{"compound": "monoclinic HfO2", "system": "substitutional nitrogen impurity at the oxygen site (NO), O site with Hf coordination number 3 and average bond distance 2.08 Å, supercell moment 1 μB for charge +4, 0 μB for charge +3, metastable atomic arrangement for charge +4", "method": "r²SCAN", "remark": "it has rearranged away from the named sites; one charge is never the lowest (negative U); the host also self-traps holes; such energies were too low in their lab check", "vertical valence-band-to-defect transition energy, initial charge +4 [eV]": 1.72}
{"compound": "Si-Si cleavage reaction between F⁻(aq) and the SiH2(SiH3)-SiH3 cluster model of silicon", "system": "1 further explicit water, etchant at 1 mol/L, associative path", "method": "LC-ωPBE-D3(BJ)/SMD//B3LYP-D4", "remark": "this method missed its lab check; with so few waters the separated reactants lie too high, so the etchant seems too reactive", "G(TS4) − G(separated reactants) for H transfer at 25 °C [kJ/mol]": 74.8, "Gibbs energy ΔG of the post-reactive complex relative to the reactants at infinite separation (25 °C) [kJ/mol]": -42.8}
{"compound": "wurtzite GaN", "space_group": "P63mc", "system": "As on N's site, in the growth that favours it most, with chemical potentials relative to the elements of -0.9 eV for As and -1.3 eV for N", "method": "r2SCAN with HSE06 band edges", "remark": "not converged with the cell's size; not checked against measurements", "formation energy E_f of the defect with charge +2 for a Fermi level at the top of the valence band [eV]": 2.35, "formation energy E_f of the defect with charge +1 for a Fermi level at the top of the valence band [eV]": 2.44, "formation energy E_f of the defect with charge 0 for a Fermi level at the top of the valence band [eV]": 3.24, "defect formation enthalpy with the Fermi energy at midgap [eV]": 3.24}
{"compound": "gas-phase bond fission of AlCl(NH2) yielding Al(NH2) + Cl", "method": "CCSD(T)//ωB97X-D3(BJ)", "remark": "not checked against measurements", "energy required to break the bond at T = 0 K [eV]": 3.26}
{"compound": "rutile TiO2 with 1 Er for Ti and 1 F for O in 8 formula units", "system": "lowest arrangement found, stress-free, space group Cm, the ideal rutile cell's axes a ≤ b", "method": "r2SCAN+rVV10", "remark": "not checked against measurements; the cell is polar, so this may be a frozen ferroelectric's response; undoped rutile TiO2 comes out much too soft; includes local shifts around the defects", "ionic polarisation (point-charge model, formal valences) [μC/cm2]": 1.1}
{"compound": "freestanding (-111)-oriented monoclinic ZrO2 (P21/c) thin film with a thickness of 6 cation layers", "system": "each surface carrying 2 added H2O per 44 Å²", "method": "LDA on r2SCAN+rVV10 geometries", "remark": "the same calculation in r2SCAN+rVV10 missed its lab check", "surface energy γ (mean of both faces, relative to the crystal and free H2O at 0 K) [J m-2]": 0.12, "reaction energy per H2O taken up by the bare film (negative if exothermic) [eV]": -1.631}
{"compound": "the reaction Al(C2H5)F2* → AlF2* + C2H5* on Al/Co-terminated CoAl(110)", "method": "rev-vdW-DF2", "remark": "this method puts whole depositions too far uphill", "reaction energy at infinite separation of the adsorbed species [eV]": -0.23}
{"compound": "amorphous InGaZnO4 of low density (4.75 g/cm³)", "system": "O atom (bonded to 1 In and 3 Zn; 3.18 Å from the defect) at interstitial H (charge -1; as a hydroxyl; nearest metals In at 2.5 Å, Zn at 2.6 Å, In at 2.8 Å, Zn at 2.8 Å and Zn at 2.8 Å)", "method": "LAK on r2SCAN geometries", "remark": "such values missed their lab check; a learned potential made the glass; metals trap two of the electrons, and in HSE06 such forms are almost never as stable as charge +1; includes a lasting rearrangement of the glass; the sign means little, as η is near 1", "C_Q (e²qQ/h) of ¹⁷O [MHz]": 2.82}
{"compound": "h-BN", "space_group": "P63/mmc", "system": "C on B's site, at the measured lattice, charge +1, D3h symmetry, atom: the defect's C, with 3 N as neighbours", "method": "r²SCAN", "ω_E (stiffest axis, all other atoms clamped) [1/cm]": 1202, "middle principal Einstein frequency of the atom with the rest of the lattice held fixed [1/cm]": 1199, "lowest principal Einstein frequency of the atom with the rest of the lattice held fixed [1/cm]": 688}
{"compound": "isolated chlorine atom adsorbed on the graphene basal plane", "method": "rev-vdW-DF2", "remark": "not checked against measurements", "adatom binding energy relative to the free atom (negative = bound) [eV]": -1.010}
{"compound": "transition state of the gas-phase protolysis CoCp(CO)2 + HCl → CoCl(CO)2 + CpH", "system": "along the triplet reaction path", "method": "ωB97X-D3(BJ)", "forming H–C bond length [Å]": 1.78, "Mayer's bond order for the nascent hydrogen-carbon bond": 0.17}
{"compound": "N on O's site in amorphous In-Zn oxide (In:Zn = 1:5)", "system": "at an O site originally bonded to Zn at 1.94 Å, Zn at 1.94 Å, Zn at 2.03 Å, Zn at 2.14 Å, Fermi level at the conduction band minimum, against ½N2 and ½O2", "method": "r²SCAN", "remark": "a learned potential made the glass; not checked against measurements, and a related check on crystals missed; a single hole may be bound too weakly; one site in one model", "energy required to form the defect in charge state 0 [eV]": 4.79}
{"compound": "GaCl3 adsorbed on bare NiSi(010), in the setting Pnma, whose b is the shortest axis", "system": "coverage 0.89 per nm², intact", "method": "r2SCAN+rVV10", "remark": "partly dissociated, with a bond stretched by over 18%; the thin slab distorts; the surface is metastable, as it has a lower form; at best metastable, as a reacted form is lower in r2SCAN+rVV10", "energy cost of deforming the surface to its adsorbed geometry [eV]": 0.18, "adsorbate contribution to the deformation energy [eV]": 2.40, "interaction energy of the deformed adsorbate and surface [eV]": -5.43, "adsorption energy contribution from nonlocal vdW correlation [eV]": -0.44, "zero-point vibrational energy difference upon adsorption [eV]": 0.02, "highest harmonic vibrational frequency of the adsorbate [1/cm]": 428}
{"compound": "amorphous indium-zinc oxide (1:1 In:Zn)", "system": "O atom (bonded to 3 In and 1 Zn; 2.92 Å from the defect) at an O vacancy holding one H (charge -1; as H on metal; the missing O was bonded to 3 In and 1 Zn; nearest metals In at 1.7 Å, In at 2.3 Å, In at 2.5 Å, In at 2.5 Å and Zn at 3.5 Å)", "method": "r²SCAN", "remark": "not checked against measurements; a learned potential made the glass; it may ionize in a larger cell; metals trap two of the electrons, and in HSE06 such forms are almost never as stable as charge +1; without the cell's charged background, about 0.2 eV higher per unit of positive charge; with the core hole its sign may differ", "O 1s XPS binding energy shift (initial-state approximation) referenced to the mean of all O sites in the defect-free film [eV]": -0.07, "initial-state O 1s core-level binding energy shift relative to the same atom in the defect-free structure [eV]": -0.06}
{"compound": "reaction Mo((CH3)3CN)2(N(CH3)2)(NH)* → Mo((CH3)3CN)2(N(CH3)2)* + NH* on Mo/N-terminated β-Mo2N(001)", "method": "r2SCAN+rVV10//rev-vdW-DF2", "remark": "the same calculation in rev-vdW-DF2 missed its lab check; the program warned about an electronic state", "barrier height from the adsorbed reactant to the transition state [eV]": 1.15}
{"compound": "polar orthorhombic (Pca21) ZrO2 with Sc on 6.25% of the cation sites and compensating vacancies on 1.56% of the O sites", "system": "(111) film at +2% biaxial strain, one quasi-random Zr30Sc2O63 cell", "method": "GGA-PBEsol", "remark": "not checked against measurements", "orientationally averaged static dielectric constant, clamped cell": 30.2, "static dielectric constant normal to the film at fixed strain": 28.9, "one third of the trace of the optical dielectric tensor": 5.44, "low-frequency dielectric constant along [100], the long axis, at constant strain": 23.6, "low-frequency dielectric constant along [010], clamped cell": 31.8, "static k value along the polar c axis at fixed strain": 35.1}
{"compound": "a-InGaZnO (In:Ga:Zn = 4:2:3)", "system": "O atom (bonded to 2 Ga and 1 Zn; to 1 In, 2 Ga and 1 Zn without the defect; 2.19 Å from the defect) at an O vacancy (charge +2; the missing O was bonded to 1 In, 2 Ga and 1 Zn; nearest metals In at 2.2 Å, Ga at 2.2 Å, Ga at 2.4 Å, Zn at 3.1 Å and Ga at 3.2 Å)", "method": "HSE06 on r2SCAN geometries", "remark": "such values missed their lab check; a learned potential made the glass; the structure isn't a minimum in HSE06", "C_Q (e²qQ/h) of ¹⁷O [MHz]": 5.30}
{"compound": "substitutional lanthanum at the Hf site in the 180° polarization domain wall lying on (110) in Pca2_1 Hf0.5Zr0.5O2", "system": "with the tetragonal pattern reversed and the polar layers in register, cations ordered in planes that alternate along c, charge -1, defect at (0.5, 0.5, 0) of the non-polar parent's cell, one defect per 74 Å² of wall, wall moving with oxygen crossing the cation plane", "method": "r2SCAN+rVV10", "remark": "not checked against measurements; depends on the cell's width", "domain-wall motion barrier without the defect, for the same wall area [eV]": 0.245}
{"compound": "gas-phase reaction Zr(MeCp)(NMe2)3 → Zr(MeCp)H(NMe2)2 + MeN=CH2", "method": "PBE0-D3(BJ)", "remark": "not checked against measurements", "ΔH‡_298K for a single step [kJ/mol]": 190.2, "activation entropy ΔS‡ at T = 298 K and p = 1 bar for a single step [J/(mol K)]": -29}
{"compound": "gas-phase dissociative electron attachment e⁻ + TiF3(NMe2) → TiF2(NMe2)⁻ + F", "method": "B2GP-PLYP-D3(BJ)//ωB97X-D3(BJ)", "remark": "not checked against measurements; a ground state's spin is unsure", "thermodynamic threshold (T = 0 K) [eV]": 5.46}
{"compound": "tetragonal (P42/nmc) ZrO2 with Ti on 12.5% of the cation sites", "system": "clamped to the polar phase's (111) plane at -2% biaxial strain, in its own lowest orientation, one quasi-random Zr28Ti4O64 cell", "method": "LDA", "remark": "the same calculation in r2SCAN+rVV10 missed its lab check; the tetragonal cell is distorted, and is tetragonal only on average", "orientationally averaged static dielectric constant, clamped cell": 40.8, "out-of-plane static permittivity at fixed strain, fourfold axis about 55° from the film normal": 41.5, "smallest principal component of the clamped static dielectric tensor": 21.6, "median principal value of the static relative permittivity tensor, constant strain": 48.5, "maximum principal static dielectric constant, strain-clamped": 52.1}
{"compound": "fcc Cu(111) / 7 atomic planes of Ta-terminated WC-type TaN(0001) / fcc Cu(111) junction", "system": "lowest layer named first, shared in-plane supercell holding 4:3:4 surface cells, peak strain 0.4%, angle between close-packed rows across the lower interface 30°, across the upper 30°, metal on the two sides in twinned orientations", "method": "r²SCAN", "remark": "an idealized interface", "TaN/upper Cu interfacial interlayer spacing [Å]": 2.30, "d_min(N-Cu) between the TaN and the top Cu [Å]": 3.83, "d_min(Ta-Cu) between the TaN and the top Cu [Å]": 2.54}
{"compound": "the gas-phase dissociative ionization e⁻ + CF2CFCF2 → C2F3 + CF2⁺ + 2 e⁻", "system": "parent molecule: pentafluoroallyl radical", "method": "ωB97M-V//ωB97X-D3(BJ)", "remark": "not checked against measurements", "thermodynamic threshold (T = 0 K) [eV]": 14.67}
{"compound": "gaseous RhClBr2⁺", "system": "quartet, cation of: dibromochlororhodium", "method": "ωB97X-D3(BJ)", "remark": "a ground state's spin is unsure; the ion may have a lower form", "distance between Rh and Cl [Å]": 2.133, "shortest center-to-ligand Rh-Br distance [Å]": 2.226, "longest Rh(center)–Br(ligand) distance [Å]": 2.256, "Br–Rh–Br valence angle [degrees]": 104, "min ∠Br-Rh-Cl [degrees]": 106, "∠(Br–Rh–Cl)_max [degrees]": 150}
{"compound": "wurtzite ZnO", "space_group": "P63mc", "system": "vacancy of O next to interstitial H, net spin 0 μB at charge +3 and 1 μB at charge +2, in a metastable form at charge +3", "method": "HSE", "remark": "one charge is never the lowest (negative U); the pair isn't bound at some charges; such values missed their lab check", "E(q = +3, R_eq of q = +2) − E(q = +3, R_eq of q = +3) [eV]": 1.23}
{"compound": "Cl⁻ + Cu(OH2)⁺ ion-pair channel of gas-phase CuCl(OH2) under electron impact", "method": "r2SCAN-D4//ωB97X-D3(BJ)", "remark": "not checked against measurements", "thermodynamic threshold (T = 0 K) [eV]": 7.79}
{"compound": "gas-phase reaction Ru(thd)3 → Ru(thd)2 + thd", "system": "thd: 2,2,6,6-tetramethyl-3,5-heptanedionato", "method": "r2SCAN-D4//PBE0-D3(BJ)", "remark": "not checked against measurements", "reaction enthalpy for bond cleavage at 298 K [kJ/mol]": 345.8}
{"compound": "a-InGaZnO (In:Ga:Zn = 10:1:1)", "system": "O atom (neighbours In at 2.07 Å (which has 5 O), In at 2.19 Å (5 O), In at 2.29 Å (5 O), In at 2.43 Å (6 O); 3.05 Å from the defect) at an O vacancy holding one H (charge -1; as H on metal; the missing O was bonded to 4 In; nearest metals In at 1.7 Å, In at 1.9 Å, In at 2.2 Å, In at 3.1 Å and In at 3.7 Å)", "method": "r²SCAN", "remark": "not checked against measurements; a learned potential made the glass; it may ionize in a larger cell; metals trap two of the electrons, and in HSE06 such forms are almost never as stable as charge +1; without the cell's charged background, about 0.2 eV higher per unit of positive charge; with the core hole its sign may differ", "O 1s XPS binding energy shift (initial-state approximation) referenced to the mean of all O sites in the defect-free film [eV]": 0.31, "initial-state O 1s core-level binding energy shift relative to the same atom in the defect-free structure [eV]": -0.42}
{"compound": "second intermediate in the aqueous cleavage of the Si-N bond of Si(NHSiH3)2F-NHSiH3 (a cluster model of silicon nitride) by HF with H3O⁺", "system": "3 further explicit waters, etchant at 1 mol/L, its parts already together, associative path; at this point: adduct", "method": "B3LYP-D4/C-PCM", "Si–N_LG distance (LG: leaving group) [Å]": 1.717}
{"compound": "adsorbate-free Si(001)-(2×1)", "system": "reaction SiH4(g) → SiH3* + H* (dissociative adsorption; SiH3 goes to the Ge atom and H to the Si atom) at neighbouring atoms of two dimers in one row (bare Si and bare Ge), in-plane supercell area 2.36 nm²", "method": "rev-vdW-DF2//r2SCAN+rVV10", "remark": "not checked against measurements; a state with two lone dangling bonds may have a lower, spin-polarized form", "energy change on going from the separated reactants to the product [eV]": -1.35}
{"compound": "MoSi2", "space_group": "I4/mmm", "system": "randomly placed Si atoms on Mo sites, 5.8 per 100 lattice sites, or 17% of the Mo sites", "method": "r2SCAN on PBEsol geometries", "electronic density of states at the Fermi energy, N(E_F) [states/(eV atom)]": 0.22}
{"compound": "bare W(110)", "system": "(cyclopentadienyl)tris(dimethylamido)hafnium adsorbed on a full inhibitor layer of acetylacetone (enol) (bound by Hacac → C5H7O2* + ½ H2; 2.7 per nm²), less one molecule per cell,, 1.48 nm² cell", "method": "r2SCAN+rVV10", "remark": "not checked against measurements", "adsorption energy of the intact molecule, negative when bound [eV]": -2.21}